{"formula": "24R-silicon carbide", "sg": "R3m", "xc": "r2SCAN meta-GGA", "remark": "doubtful: it includes the strain energy of another functional's geometry", "ΔE_f [eV per atom]": -0.36, "expt.": "SiC (phase not stated): formation enthalpy = -65.3 kJ/mol (298 K, marked uncertain)"}
{"formula": "GeBiSbSe₄", "sg": "I4̄m2", "case": "P = 8 GPa", "xc": "PET-MAD-S 1.6 (machine-learned potential)", "volume [Å3/atom]": 24.1}
{"formula": "CdZn₅S₆", "sg": "P3m1", "case": "(0001) plane strained biaxially by +2%", "xc": "PBEsol+D3", "effective mass of electrons [m0]": 0.15}
{"formula": "Fe₂CoAl", "sg": "P4/mmm", "case": "+4.5% shear, axes [110] and [001]", "xc": "DFT-LDA", "average DOS within approximately ±0.2 eV of the Fermi level [states/eV per atom]": 0.972, "⟨v_F⟩ [10⁵ m/s]": 2.322, "spin polarization around the Fermi energy [%]": -55.98, "largest local magnetic moment (spin contribution) [Bohr magnetons]": 1.875}